Computed values

Formula	Space group	Method	Result
Ra₂MnTaO₆	I4/mmm	r2SCAN+U	⟨q_Bader⟩(Ra) 1.62 e; ⟨q_Bader⟩(Mn) 1.82 e; ⟨q_Bader⟩(Ta) 2.94 e; ⟨q_Bader⟩(O) -1.34 e
MgFeGa	P4/nmm	r2SCAN	magnetic moment per atom 0.74 μB per atom
Mg2CrIr5B2	P4/mbm	r2SCAN	average atomic basin volume of magnesium from Bader analysis 5.1 Å³; average atomic basin volume of chromium from Bader analysis 9.2 Å³; average atomic basin volume of iridium from Bader analysis 19.5 Å³; average atomic basin volume of boron from Bader analysis 6.3 Å³
BaLaCuTiO₆	Pmma	r2SCAN	bulk modulus B 183 GPa
K₂TlLaCl₆	P2₁/c	r2SCAN+rVV10	K-site V_zz 1.21 ×10²¹ V/m²; η_Q(K) 0.73; absolute value of the nuclear quadrupole coupling constant of potassium 1.77 MHz; highest zero-field quadrupole resonance frequency of the K nuclei 0.959 MHz; Tl-site V_zz -4.78 ×10²¹ V/m²; η_Q(Tl) 0.72
LaPd₂Sn	Pnma	r2SCAN	average volume per atom 22.2 A^3/atom
LiSc(BH4)4	Ccc2	r2SCAN with spin–orbit coupling	valence-band spin-splitting energy 0.00 meV; magnitude of the conduction-band spin splitting 2 meV
FeGeO	Amm2	r2SCAN	magnetic moment per atom 0.00 μB per atom
C₁₅H₆CuN₇S	Pmn2₁	r2SCAN+rVV10	theoretical VBM–CBM gap 0.85 eV
CaMn₃Cl₈	R-3m	r2SCAN+U+rVV10	B/G 1.86; P-wave velocity V_P 3.72 km s⁻¹; transverse speed of sound 2.08 km s⁻¹; average acoustic velocity 2.32 km s⁻¹; Debye temp. 239 K; minimal lattice thermal conductivity (k_min) 0.53 W/(m·K)
WMo3Te2S6	P-6m2	r2SCAN+rVV10	spectral reflectance R(λ) at 450 nm 47 %; spectral reflectance R(λ) at 550 nm 39 %; spectral reflectance R(λ) at 633 nm 39 %; spectral reflectance R(λ) at 650 nm 39 %
BaLa8CoSi6O26	P1	r2SCAN+U	net magnetization 0.060 T